First-principles data

RbTe6 (C2/c, No. 15), r2SCAN cell and atomic positions, with c > a > b; PBEsol + Boltzmann transport with a constant mean free path (remark: the same calculation in r2SCAN missed its lab check; without dispersion, so weakly bound layers or chains may lie too far apart; so anisotropic that a polycrystal's value can lie far from the mean; numerically unsure, as it hardly conducts in one direction); ordinary ⟨RH⟩ (295 K, B → 0, orientation average): 104 ×10⁻¹⁰ m³/C
Mg-substituted polar orthorhombic Hf0.5Zr0.5O2 with Mg on 3.12% of cation sites and 1.56% of the O sites vacant to compensate it, (001) epitaxial film, biaxial strain of +2%, alloy modelled by one Zr16Hf15MgO63 SQS, spatially uniform switching by oxygen transit through the metal planes, via Pbcm; r²SCAN+rVV10 (remark: not checked against measurements); polarisation switching barrier: 150.1 meV per formula unit; ΔE(reversed − initial), same dopant site occupancy: 0.7 meV per formula unit; Psp (half the switching charge along c): 69.3 μC/cm2
a-InGaZnO4 (cooling rate 270 K/ps), O atom (bonded to 2 In and 1 Ga; 2.99 Å from the defect) at interstitial H (charge -1; as H on metal; nearest metals In at 1.9 Å, In at 1.9 Å, Zn at 2.9 Å, Ga at 3.1 Å and Zn at 3.7 Å); LAK on r²SCAN geometries (remark: such values missed their lab check; a learned potential made the glass; usually not the lowest form at this charge); oxygen-17 quadrupolar coupling C_Q: 5.15 MHz
Cu at the (10-13)[1-210] symmetric tilt grain boundary of hcp Ru, one Ru atom replaced by solute per 0.67 nm² of GB, 2.3 Å from the boundary plane; DFT (r2SCAN) (remark: this method missed its lab check); ΔE_seg (bulk Ru substitutional reference, negative = exothermic segregation): -0.23 eV
aluminum (Fm-3m, No. 225), freestanding 1.15 nm (111) film, 5 monolayers, 300 K, transport along [10-1]; DFT (r2SCAN) (remark: not checked against measurements); ballistic conductance per width G/W at -0.2 eV relative to the Fermi level: 20.5 G₀/nm; ballistic conductance per width G/W at -0.1 eV relative to the Fermi level: 21.0 G₀/nm; ballistic conductance per width G/W at +0.1 eV relative to the Fermi level: 20.9 G₀/nm; ballistic conductance per width G/W at +0.2 eV relative to the Fermi level: 20.9 G₀/nm
Ti-doped SnO2 (P42/mnm, 6.25% of Sn sites substituted, 1.7×10²¹ cm⁻³), periodic dopants in the neutral charge state, lattice vectors of the r2SCAN-relaxed undoped host, spin-orbit effects omitted; TASK on r²SCAN geometries (remark: not checked against measurements); mean energy of the lowest Ti d level in the conduction band (above the valence band edge): 3.37 eV; bottom of the lowest Ti d level in the conduction band (above the valence band edge): 3.33 eV; top of the lowest Ti d level in the conduction band (above the valence band edge): 3.40 eV; filling of the lowest Ti d level in the conduction band: 0.0 %; share on Ti of the lowest Ti d level in the conduction band: 85 %
titanium nitride (Fm-3m, No. 225), unsupported Ø 0.63 nm nanowire with [111] axial orientation, made, 24-atom Ti12N12 repeat unit, axial transport at 300 K; PBEsol on rescaled r²SCAN geometries (remark: not checked against measurements); ballistic conductance G with a rigid -0.2 eV shift of the Fermi level: 2.47 G₀; ballistic conductance G with a rigid -0.1 eV shift of the Fermi level: 2.67 G₀; ballistic conductance G with a rigid +0.1 eV shift of the Fermi level: 2.13 G₀; ballistic conductance G with a rigid +0.2 eV shift of the Fermi level: 2.26 G₀
indium phosphide (F-43m, No. 216), under uniaxial strain perpendicular to (111), in-plane lattice parameters fixed; RPBE (remark: not checked against measurements); theoretical strength σth without Poisson contraction (uniaxial strain, first Cauchy stress peak): 9.02 GPa; engineering tensile strain at peak stress: 14.2 %
an O vacancy in amorphous Ga-Zn oxide (Ga:Zn = 1:1), mean over sites; HISS (remark: a learned potential made the glass; not checked against measurements); (2+/0) thermodynamic transition level below the conduction band edge: 0.73 eV; +2/0 defect level depth below the conduction band edge (positive = below EC), after any hop to a lower-energy site in each charge state: 0.50 eV; +2/0 charge transition level below the conduction-band edge, without any site change between charge states: 0.98 eV
CHNH* ⟶ CH* + NH* dissociation on the mixed Ru/Si-terminated (110) facet of RuSi (CsCl type); harmonic transition-state theory on r²SCAN+rVV10//rev-vdW-DF2 (remark: the same calculation in rev-vdW-DF2 missed its lab check on barriers); log10 of the forward rate coefficient in s⁻¹ at 200 °C: 1.2; log10 of the forward rate coefficient in s⁻¹ at 300 °C: 3.2; log10 of the forward rate coefficient in s⁻¹ at 400 °C: 4.6; log10 kb (s⁻¹ per site, unit coverages) at 300 °C: 1.0
interstitial H in amorphous In-Ga-Zn oxide (In:Ga:Zn = 3:2:1), mean over 4 sites with 1 In + 1 Ga around the site, Fermi level at the conduction band minimum, against ½H2; hybrid DFT (HSE06) (remark: a learned potential made the glass; not checked against measurements); formation energy of the defect with charge -1 (non-hydride configurations excluded at charge -1): 1.18 eV
4H-SiC (P63mc), Pt on Si's site, on the 2b site with 4 C neighbours at a mean 1.89 Å; DD-RSH-CAM (remark: spin-orbit coupling matters here, and is left out; less sure for a partly filled d or f shell); (1-/2-) thermodynamic transition level above the valence band edge: 2.82 eV; (1-/2-) thermodynamic transition level below the conduction band edge: 0.52 eV
In-Ga-Zn oxide (amorphous, 1:4:1 metal atomic ratio), In atom (bonded to 5 O; 2.66 Å from the defect) at interstitial H (charge +1; as a hydroxyl; nearest metals Ga at 2.4 Å, Ga at 2.5 Å, Ga at 2.6 Å, Ga at 2.6 Å and In at 2.7 Å); DFT (r2SCAN) (remark: not checked against measurements; a learned potential made the glass; without the cell's charged background, about 0.2 eV higher per unit of positive charge; with the core hole its sign may differ); In 1s binding energy shift without final-state effects, relative to the In average in the defect-free film: 0.20 eV; In 1s BE shift (initial state only, same atom, defective minus pristine): 0.18 eV
c-silicon, Au(Si)–F(i), q = +1, S = 1/2, approximate Cs symmetry; r²SCAN on HSE06 geometries; total gold spin population: 0.11 electrons; total fluorine spin population: 0.01 electrons; total silicon spin population: 0.87 electrons
low-k organosilicate glass (SiCOH) with a 1:3 CH3:Si ratio (Si30C10O55H30 supercell), reaction Si-O + H2 → Si-H + H-O of one molecule with one Si-O bond, for one representative 1.6 Å Si–O bond, attacked Si coordinated by 4 O, leaving O by 2 Si, Si–O–Si angle 164°; r²SCAN+rVV10 (remark: this method missed its lab check on reaction energies; the glass is a bond-switching model); ΔG_rxn (25 °C, each gas at 1 bar): 1.85 eV; ΔG_rxn (400 °C, each gas at 1 bar): 2.33 eV; ΔG_rxn (900 °C, each gas at 1 bar): 2.97 eV
amorphous In-Ga oxide (In:Ga = 3:1), O atom (bonded to 4 In at 2.10 to 2.47 Å), defect-free, quenched sample 1; DFT (r2SCAN) (remark: such values missed their lab check; a learned potential made the glass); oxygen-17 quadrupolar coupling C_Q: 0.94 MHz; electric-field-gradient (EFG) asymmetry η: 0.63